Computed values

According to r2SCAN meta-GGA, the (01-12) face of calcium zirconium borate (CaZr(BO3)2) (R-3) has an ionization potential (IP) of 7.8 eV. At the r2SCAN meta-GGA level, the (110) surface of In2GeSe (I-42d) shows an ionization potential (IP) of 5.0 eV. At the r2SCAN meta-GGA level, the (001) Ge2O7Sr3 surface (I4/mmm) shows an ionization potential (IP) of 3.8 eV. According to r2SCAN meta-GGA, the (112) Ba2CuO6W surface (I4/mmm) has an ionization potential (IP) of 5.5 eV. At the r2SCAN meta-GGA level, the (10-12) AgPSr surface (P63/mmc) shows an ionization potential (IP) of 3.2 eV. At the r²SCAN+rVV10 level, the (100) As4Se8Si surface (F-43m) shows an ionization potential (IP) of 5.2 eV. At the r2SCAN meta-GGA level, the (011) Li2O2Pt surface (Immm) shows an ionization potential (IP) of 3.6 eV. At the r2SCAN meta-GGA level, the (110) Ge2KN3 surface (Cmc21) shows an ionization potential (IP) of 3.9 eV. At the r2SCAN meta-GGA level, the (10-14) surface of Cs2GeTe3O12 (R-3m) shows an ionization potential (IP) of 5.5 eV. At the r²SCAN+rVV10 level, the (010) ZnC4H2O4·2H2O surface (Cc) shows an ionization potential (IP) of 6.3 eV. At the r2SCAN meta-GGA level, the (01-11) Ba2CF2N2 surface (P-3m1) shows an ionization potential (IP) of 4.4 eV. According to r2SCAN meta-GGA, the (3-2-12) GeN3Sr3 surface (R-3) has an ionization potential (IP) of 2.4 eV. At the r2SCAN meta-GGA level, the (20-1) Ca2FeN2 surface (C2/m) shows an ionization potential (IP) of 2.2 eV. According to r²SCAN+D4, the (010) surface of Te2SeO7 (Pmn21) has an ionization potential (IP) of 8.4 eV. According to r2SCAN meta-GGA, the (100) CuGa2Te4 surface (I-4) has an ionization potential (IP) of 4.5 eV. At the r2SCAN meta-GGA level, the (110) O6Si2Sn surface (C2/c) shows an ionization potential (IP) of 7.6 eV.